Computed values

## Co in Fm-3m, +1.5% uniaxial strain along [111], other dimensions held
MEAM (force field) results
energy relative to the unstrained cell: 2.560 meV/atom
uniaxial stress, positive in tension: 4.867 GPa

## Na4AuCuP2 in C2/m, +3% biaxial strain in the (100) plane, other dimensions held
PBE+D3(BJ) results
computed band gap: 0.46 eV

## Sr2Zr2Se3Te3 in Amm2
rev-vdW-DF2 results
formation energy: -1.28 eV/atom

## Mn6Mg2CN in P4/mmm
PET-OMat-S (machine-learned potential) results
shear modulus (Hill average): 60.57 GPa
Young's modulus (Hill average): 150.4 GPa
elastic constant C11: 177.4 GPa
elastic constant C12: 50.50 GPa
elastic constant C13: 57.84 GPa
elastic constant C33: 188.5 GPa